Calculated properties

formula & space group & case & functional & remark & result \\
\hline
ordered AgGaSe0.75S1.25 & P1 & - & r²SCANh & doubtful: it includes the strain energy of another functional's geometry & energy of mixing from AgGaS2 and AgGaSe2 in the Pna21 structure 5.416 meV/atom \\
ScInGaN3 & C2/m & substitutional Cd on the Ga site (site 1 of 2), substituted fraction x = 1/4 & r2SCAN & - & substitution energy 2.7 eV \\
GeBi2Se4 & R3m & - & HSE06 & - & calculated smallest direct gap 0.486 eV \\
La5Sn3O & P63/mcm & - & r2SCAN & - & density of states within about 0.4 eV of the Fermi level 0.535 states/eV per atom \\
PuOBr & P4/nmm & (100) surface, 4.0 Å film & HSEsol & - & largest spin moment on one atom 4.230 μB \\
Ca2Mg3Ga & R-3m & - & r²SCAN+SOC & - & density of states within about 0.4 eV of the Fermi level 0.574 states/eV per atom \\
Co4InSe8 & F-43m & substitutional Sn on the In site, substituted fraction x = 1/4 & r2SCAN & - & lattice constant a 10.24 Å; mean distance from the doped site to its 4 nearest neighbours 2.537 Å; change in volume per atom 0.365 % \\
Cu2GaAsSe4 & I-42m & - & N12-SX & - & calculated smallest direct gap 1.086 eV \\
HfNb2Ga2(100) surface & P4/mbm & 7.0 Å thick layer & r2SCAN & - & density of states within about 0.2 eV of the Fermi level 1.101 states/eV per atom \\
Al4CO4 & Cmc21 & - & HSE06 & - & calculated widest gap near the Fermi level 5.211 eV; calculated gap between filled and empty levels 5.211 eV \\
Nb2W2CN3 & P3m1 & Ti substituting for Nb (site 1 of 4), 8.33% Ti & r2SCAN & - & density of states within about 0.4 eV of the Fermi level 0.237 states/eV per atom \\
PtPd2Ni5 & Pmm2 & neutral Ni vacancy (site 5 of 5), 32-atom cell & PBEsol & - & density of states within about 0.4 eV of the Fermi level 1.490 states/eV per atom; spin polarisation near the Fermi level -51.29 %; net spin moment of the cell 17.32 μB; largest spin moment on one atom 0.807 μB \\
YNi6Ge6 & P6/mmm & - & PET-OMat-S (machine-learned potential) & - & formation energy -0.4 eV per atom \\
WCr4Ga & F-43m & substitutional Mo on the Cr site, substituted fraction x = 1/16 & r2SCAN & - & substitution energy 0.4 eV \\
UOs3B2 & P6/mmm & Ir substituting for Os, 11.1% Ir & HSE06 & - & density of states within about 0.4 eV of the Fermi level 0.312 states/eV per atom; spin polarisation near the Fermi level 24.17 %; net spin moment of the cell 3.763 μB; largest spin moment on one atom 1.780 μB \\
ordered GeSe0.5Te0.5 & Pmc21 & two-dimensional crystal, 1-layer & HSE12 & - & calculated band gap 1.4 eV \\
ordered Hf2Zr0.5Ti0.5N2O3 & Cm & - & r2SCAN & - & mean distance from Ti to its 6 nearest neighbours 2.075 Å; mean distance from Zr to its 6 nearest neighbours 2.156 Å \\
ScAu2Al & Fm-3m & substitutional Pb on the Al site, substituted fraction x = 1/8 & HSE06 & doubtful: it includes the strain energy of another functional's geometry & substitution energy 1.0 eV \\
Hf5Ru6Sn(001) surface & Immm & 13.6 Å thick layer & PET-MAD-S 1.6 (machine-learned potential) & - & surface energy 2.8 J/m² \\
TaWMo2S8 & Pm & - & r²SCAN+D3(BJ) & - & lattice constant a 5.572 Å; lattice constant b 3.215 Å; lattice constant c 12.26 Å \\
CaMgGe & P4/nmm & substitutional Sb on the Ge site, substituted fraction x = 1/8 & SevenNet-l3i5 (machine-learned potential) & - & substitution energy -0.5 eV \\
MnAuO3(100) surface & P21/m & 8.9 Å thick layer & HISS & not the ground state; doubtful: it includes the strain energy of another functional's geometry & surface energy 1.6 J/m² \\
arsenopyrite-type RhP2 & P21/c & (100) surface, 15.8 Å film & optB88-vdW & doubtful: it includes the strain energy of another functional's geometry & surface energy 1.3 J/m² \\
TaAsTe(001) surface & Immm & 12.9 Å thick layer & BLYP & doubtful & density of states within about 0.2 eV of the Fermi level 0.647 states/eV per atom \\